DFT results

| Compound | Space group | System | Theory | Remark | Result |
|---|---|---|---|---|---|
| antiperovskite Mg3NSb | - | at 10 GPa | LDA | - | volume 14.4 Å³/atom |
| HfPdGe | P6_3mc | - | optB86b-vdW | - | volume 17.4 Å³/atom |
| W4Nb3Mo | Cm | (001)-plane biaxial strain: +0.75% | r2SCAN | - | lattice constant a 5.593 Å; lattice constant b 9.128 Å; lattice constant c 5.536 Å; density 13.85 g/cm³; mean distance to the nearest neighbour 2.748 Å; shortest distance from W to its first shell of neighbours 2.743 Å |
| Ti2W3C5 | Amm2 | - | r2SCAN+D3(BJ) | - | volume 10.4 Å³/atom |
| Zr4O | Pm-3m | - | PBEsol | - | formation energy -1.18 eV/atom |
| Ca4BiTe2Br | I4/mmm | at 0.5 GPa | MACE-MPA-0 (machine-learned potential) | - | lowest optical phonon at the zone centre (negative if imaginary) 53.32 cm⁻¹ |
| AuAgZnIn | F-43m | - | HSE12 | - | bulk modulus 96 GPa |
| Rh2PtIn | P4/mmm | - | PET-OMat-S (machine-learned potential) | - | formation energy -0.22 eV/atom |
| TiPt2Ni | I4/mmm | - | SevenNet-l3i5 (machine-learned potential) | - | volume 14.3 Å³/atom |
| V3MoCu4Al4 | I4mm | - | vdW-DF-cx | doubtful: it includes the strain energy of another functional's geometry | energy of mixing from VCuAl and MoCuAl in the P4/nmm structure -5.687 meV/atom |
| Y2PdPtAu2Ag2 | C222 | - | PBEsol+DMFT | - | largest lasting moment of a d shell in the paramagnet 0.000 μB; largest instantaneous moment of a d shell 0.682 μB; mass enhancement of the quasiparticles 1.002 |
| Si2STeSe2 | Cm | - | AFQMC | - | cohesive energy 3.797 eV/atom |
| Ta4As5P3 | P1 | - | M06-SX | doubtful: it includes the strain energy of another functional's geometry | energy of mixing from TaAs2 and TaP2 in the C2/m structure 12.01 meV/atom |
| LaCu2P2 | I4/mmm | - | r2SCAN | - | density of states within about 0.2 eV of the Fermi level 0.318 states/eV per atom; Drude plasma energy (mean over directions) 4.290 eV; Drude plasma energy (in the basal plane) 3.669 eV; Drude plasma energy (along c) 5.319 eV; resistivity times mean free path, ρλ (mean over directions) 17.78 10⁻¹⁶ Ω m²; resistivity times mean free path, ρλ (in the basal plane) 22.79 10⁻¹⁶ Ω m² |
| Ba3La3AlGa2Si3 | C2 | - | HSEsol | - | volume 29.5 Å³/atom |
| NiIn2 | Fm-3m | - | TM | - | density of states within about 0.2 eV of the Fermi level 0.439 states/eV per atom; mean Fermi velocity 9.783 10⁵ m/s |